Computed values

| compound | symmetry | case | method | remark | result | experiment |
|---|---|---|---|---|---|---|
| BaCu9Si4 (110) | I4/mcm, #140 | - | r2SCAN | - | surface energy per unit area 1.4 J/m² | - |
| MnGa2 (001) | P4/mmm, #123 | - | r2SCAN | - | adsorption energy of the undissociated H2O molecule with the r²SCAN meta-GGA -0.36 eV | - |
| HfTi3 (11-21) | P6/mmm, #191 | - | r2SCAN+rVV10 | - | surface energy per unit area 2.4 J/m² | - |
| T2-MgAl2C2 | - | - | HSE06 with spin-orbit coupling where it matters, at 300 K | - | electron density-of-states effective mass (HSE06) 1.24 m_e | - |
| TaPd6Cd | P4/mmm, #123 | species: H2O O2 | r2SCAN | - | energy release (−ΔE) on reactive uptake of H2O 1.21 eV per molecule; first-step H2O uptake by mass 4.8 %; energy release (−ΔE) on reactive uptake of O2 6.80 eV per molecule; first-step O2 uptake by mass 2.7 % | - |
| Al4SiC4 | Pnma, #62 | - | derived from a search for surface states (r2SCAN) | may differ on a face or cut of like energy | surface-to-bulk band gap ratio (semilocal DFT) 0.00 % | - |
| D022 TaAl3 (112) | - | - | r2SCAN | - | WF 4.4 eV | TaAl3 (phase not stated): work function = 3 eV (1500 K, approximate) |
| NdCu4Al8 | I4/mmm, #139 | - | r2SCAN | - | elastic shear modulus 73 GPa; Young's modulus of elasticity 181 GPa | - |
| Ba4AgAuO6 (100) | Cmcm, #63 | - | r2SCAN | with the H2O split | H2O adsorption energy -1.73 eV | - |
| HgZn2S3 | Cc, #9 | - | r2SCAN+rVV10 | - | bulk modulus B 74 GPa | - |
| V8NH2 | C2/m, #12 | - | r2SCAN | - | ρ 6.04 g/cm³; formation energy ΔE_cp relative to the most competing phases 28 meV per atom; cohesion energy 4.64 eV/atom; DOS(E_F) 0.61 per eV per atom | - |
| La4PbSb2 | I-42d | - | r2SCAN+rVV10 | - | elastic shear modulus 28 GPa; Young's modulus of elasticity 70 GPa | - |
| Th2Zn2In | Cmmm, #65 | - | r2SCAN | - | ρ 9.71 g/cm³; formation energy ΔE_cp relative to the most competing phases -13 meV per atom; cohesion energy 3.82 eV/atom; DOS(E_F) 0.65 per eV per atom | - |
| ZnBe3Te4 | P-43m, #215 | - | HSE06 | - | calculated E_g (direct) 2.70 eV | - |
| Ca2Ni3O8 | C2/m, #12 | - | r2SCAN+rVV10 | - | ΔE_f -1.7 eV/atom | - |
| Cs10NbAsS8Cl4 | Imm2 | (010) surface | r2SCAN | - | surface energy per unit area 0.2 J/m² | - |
| Ag2HgGeSe2S2 (110) | C2, #5 | - | r2SCAN | - | surface energy per unit area 0.3 J/m² | - |
| Ti7V(CO3)16 (-111) | P-1, #2 | - | r2SCAN | - | surface energy per unit area 0.5 J/m² | - |
| Ag8GaAl2 | C2/m | - | r2SCAN | - | magnetic moment per atom 0.0 μB per atom | - |
| MgBe2Se3 (100) | Cmc2_1, #36 | against: water | band alignment in G0W0 (on r2SCAN's bands) | - | G₀W₀ ionisation potential (IP) 7.62 eV; EA (G0W0) 2.43 eV; G₀W₀ band-edge margin for HER at pH 7 1.59 eV; G0W0 driving force for oxygen evolution at pH 7 2.37 eV; limiting overpotential available for splitting neutral water at the most stable facet from one-shot GW 1.59 eV | - |
| Mg24Zn8Te31Se | R3m | - | HSEsol | - | ΔE_f -0.9 eV/atom | - |
| Nb5Ge | Cmmm, #65 | F_i | r2SCAN | in a cell of 12 atoms | interstitial fluorine binding energy 1.88 eV; volume occupied by a single inserted F atom 10.1 Å³ | - |
| Ba5Mg4Au4 | I4/m, #87 | - | r2SCAN | - | formation energy of the most stable exchange antisite pair 0.36 eV | - |
| Be8HgCd7Si16As32 | I-4, #82 | - | r2SCANh | - | magnetic moment per atom 0.0 μB per atom | - |
| Ba3CoNb2O9 (10-11) | P-3m1, #164 | - | r2SCAN | - | surface energy per unit area 1.1 J/m² | - |
| Cu2GaSe2S | Cc | - | HSE06 | - | ρ 5.22 g/cm³; formation energy ΔE_cp relative to the most competing phases 53 meV per atom | - |
| Bi25O38 | P1, #1 | - | r2SCAN | - | ρ 8.81 g/cm³; formation energy ΔE_cp relative to the most competing phases 29 meV per atom; cohesion energy 3.87 eV/atom | - |
| Zn4TeS3 | Pmm2, #25 | - | HSE06+D3 | - | calculated E_g (direct) 2.08 eV; calculated E_gap with SO coupling 2.02 eV; ρ 4.78 g/cm³; formation energy ΔE_cp relative to the most competing phases 39 meV per atom | - |
| NaGe2N3 | Cmc2_1, #36 | - | r2SCAN+rVV10 | - | ΔE_f -0.4 eV/atom | - |
| VO | C2/m, #12 | - | r2SCAN | - | ρ 5.41 g/cm³; cohesion energy 5.99 eV/atom; DOS(E_F) 0.39 per eV per atom | VO (cubic, Fm-3m): cohesive energy = 6.1555 eV per atom (0 K); VO (rock salt, Fm-3m): density = 5.55 g/cm³ (298.15 K, highly defective lattice, about 15% below X-ray density, pyknometry) |
| orthorhombic BiTaO4 | - | Ag_i | r2SCAN, against HSE06's band edges | - | donor energy level below the bottom of the conduction band 1.14 eV; acceptor level above the VBM 3.31 eV; depth of the defect's deepest level from the nearer band edge 1.47 eV | - |
| Au2GaBS4 | I-4, #82 | - | HSE06 | - | calculated electronic band gap 1.6 eV | - |